{"formula": "O8 Pb1 S2 Sr1", "sg": "P-3m1", "case": "fixed SrCaS2O8 cell", "xc": "DFT-r2SCAN", "remark": "without LO-TO splitting", "highest phonon wavenumber at q = 0 (without LO–TO splitting) [1/cm]": 1214}
{"formula": "Co1 Ni1 P1", "sg": "P4/nmm", "xc": "SevenNet-0 (machine-learned potential)", "remark": "without LO-TO splitting", "highest phonon wavenumber at q = 0 (without LO–TO splitting) [1/cm]": 409}
{"formula": "Al2 Mg1 O6 Sn1", "sg": "R3", "case": "under biaxial strain of +1% in the (0001) plane", "xc": "DFT-PBEsol", "remark": "without LO-TO splitting", "highest phonon wavenumber at q = 0 (without LO–TO splitting) [1/cm]": 674}
{"formula": "H1 Sb1 Sr2", "sg": "P4/nmm", "xc": "DFT-PBEsol", "remark": "without LO-TO splitting", "highest phonon wavenumber at q = 0 (without LO–TO splitting) [1/cm]": 913}
{"formula": "Al1 Ga2", "sg": "P4/mmm", "xc": "DFT-PBEsol", "remark": "without LO-TO splitting", "highest phonon wavenumber at q = 0 (without LO–TO splitting) [1/cm]": 248}
{"formula": "Ag3AsS2Te2", "sg": "C2", "case": "on the lattice of Ag3SbS2Te2", "xc": "MACE-MPA-0 (machine-learned potential)", "remark": "without LO-TO splitting", "highest phonon wavenumber at q = 0 (without LO–TO splitting) [1/cm]": 291}
{"formula": "HfPtCuZn", "sg": "F-43m", "case": "on the lattice of TaPtCuZn", "xc": "DFT-r2SCAN", "remark": "without LO-TO splitting", "highest phonon wavenumber at q = 0 (without LO–TO splitting) [1/cm]": 185}
{"formula": "Sm6IrO12", "sg": "R-3", "xc": "SevenNet-0 (machine-learned potential)", "remark": "without LO-TO splitting", "highest phonon wavenumber at q = 0 (without LO–TO splitting) [1/cm]": 616}
{"formula": "As1 Ba1 Li1", "sg": "P63/mmc", "xc": "DFT-PBEsol", "remark": "without LO-TO splitting", "highest phonon wavenumber at q = 0 (without LO–TO splitting) [1/cm]": 343}
{"formula": "Ag5Cu3", "sg": "P4/mmm", "case": "+1.5% uniaxial strain along [110], other dimensions held", "xc": "DFT-r2SCAN", "remark": "without LO-TO splitting", "highest phonon wavenumber at q = 0 (without LO–TO splitting) [1/cm]": 224}
{"formula": "Ba1 Pt1 S1", "sg": "P63/mmc", "xc": "PET-OMAD-S (machine-learned potential)", "remark": "without LO-TO splitting", "highest phonon wavenumber at q = 0 (without LO–TO splitting) [1/cm]": 189}
{"formula": "Hg1 Si1 Te1", "sg": "Pmn21", "xc": "DFT-PBEsol", "remark": "without LO-TO splitting", "highest phonon wavenumber at q = 0 (without LO–TO splitting) [1/cm]": 228}
{"formula": "Ga1 Pt2 Sb1 Zr2", "sg": "I-42d", "case": "+2.4% [110] uniaxial strain", "xc": "DFT-r2SCAN", "remark": "without LO-TO splitting", "highest phonon wavenumber at q = 0 (without LO–TO splitting) [1/cm]": 231}
{"formula": "Ga2 In1 N3", "sg": "Imm2", "xc": "DFT-PBEsol", "remark": "without LO-TO splitting", "highest phonon wavenumber at q = 0 (without LO–TO splitting) [1/cm]": 649}
{"formula": "Cd4HgS3Te2", "sg": "R3m", "xc": "Stillinger-Weber (force field)", "remark": "without LO-TO splitting", "highest phonon wavenumber at q = 0 (without LO–TO splitting) [1/cm]": 353}
{"formula": "Cu2 S2 Se2 Si1 Zn1", "sg": "Fmm2", "xc": "DFT-HSE06", "remark": "without LO-TO splitting", "highest phonon wavenumber at q = 0 (without LO–TO splitting) [1/cm]": 476}
{"formula": "C5 Si4 Zr1", "sg": "P3m1", "case": "fixed TiSi4C5 cell", "xc": "DFT-PBEsol", "remark": "without LO-TO splitting", "highest phonon wavenumber at q = 0 (without LO–TO splitting) [1/cm]": 944}
{"formula": "Ni6 Ta1 Zn1", "sg": "P-6m2", "xc": "DFT-PBEsol", "remark": "without LO-TO splitting", "highest phonon wavenumber at q = 0 (without LO–TO splitting) [1/cm]": 285}
{"formula": "B1 Ga2 In1 Sb4", "sg": "Pm", "case": "+3% equibiaxial strain in (001), other strain components zero", "xc": "DFT-r2SCAN", "remark": "without LO-TO splitting", "highest phonon wavenumber at q = 0 (without LO–TO splitting) [1/cm]": 468}
{"formula": "Hg3 Mg1 Se3 Te1", "sg": "Pmm2", "xc": "DFT-PBEsol", "remark": "without LO-TO splitting", "highest phonon wavenumber at q = 0 (without LO–TO splitting) [1/cm]": 273}
{"formula": "As3 Ga2 In2 P1", "sg": "P3m1", "xc": "vdW-DF3-opt2", "remark": "without LO-TO splitting", "highest phonon wavenumber at q = 0 (without LO–TO splitting) [1/cm]": 312}
{"formula": "Mo1 N3 Y1", "sg": "Ama2", "case": "under biaxial strain of +0.75% in the (010) plane", "xc": "DFT-PBEsol", "remark": "without LO-TO splitting", "highest phonon wavenumber at q = 0 (without LO–TO splitting) [1/cm]": 911}
{"formula": "Ca2 F2 O1 Se2 Zn2", "sg": "I4/mmm", "xc": "DFT-PBEsol", "remark": "without LO-TO splitting", "highest phonon wavenumber at q = 0 (without LO–TO splitting) [1/cm]": 494}
{"formula": "Ge3 Si1", "sg": "Pmma", "xc": "DFT-PBEsol", "remark": "without LO-TO splitting", "highest phonon wavenumber at q = 0 (without LO–TO splitting) [1/cm]": 395}
{"formula": "B2 N1 P1", "sg": "I-42d", "case": "under 6 GPa", "xc": "DFT-PBEsol", "remark": "without LO-TO splitting", "highest phonon wavenumber at q = 0 (without LO–TO splitting) [1/cm]": 947}
{"formula": "Si7 Sn1", "sg": "Pmm2", "case": "under 1.5 GPa", "xc": "DFT-r2SCAN", "remark": "without LO-TO splitting", "highest phonon wavenumber at q = 0 (without LO–TO splitting) [1/cm]": 513}
{"formula": "FeAu5", "sg": "Cmmm", "case": "on the lattice of PdAu5", "xc": "PET-OMat-S (machine-learned potential)", "remark": "without LO-TO splitting", "highest phonon wavenumber at q = 0 (without LO–TO splitting) [1/cm]": 145}
{"formula": "Mo2 S1 Se2 Te1", "sg": "Pm", "case": "under biaxial strain of -2% in the (001) plane", "xc": "rVV10", "remark": "without LO-TO splitting", "highest phonon wavenumber at q = 0 (without LO–TO splitting) [1/cm]": 384}
{"formula": "Be1 S1 Te2 Zn2", "sg": "P63mc", "xc": "DFT-r2SCAN", "remark": "without LO-TO splitting", "highest phonon wavenumber at q = 0 (without LO–TO splitting) [1/cm]": 579}
{"formula": "C2 Co4 Cu1 Fe1 Sc2", "sg": "I4/mmm", "case": "under 2 GPa", "xc": "DFT-PBEsol", "remark": "without LO-TO splitting", "highest phonon wavenumber at q = 0 (without LO–TO splitting) [1/cm]": 733}
{"formula": "Ir5 W1", "sg": "Cmmm", "xc": "DFT-r2SCAN", "remark": "without LO-TO splitting", "highest phonon wavenumber at q = 0 (without LO–TO splitting) [1/cm]": 214}
{"formula": "Pt3 V2 Zn1", "sg": "P4/mmm", "case": "-0.75% [001] uniaxial strain", "xc": "SevenNet-l3i5 (machine-learned potential)", "remark": "without LO-TO splitting", "highest phonon wavenumber at q = 0 (without LO–TO splitting) [1/cm]": 275}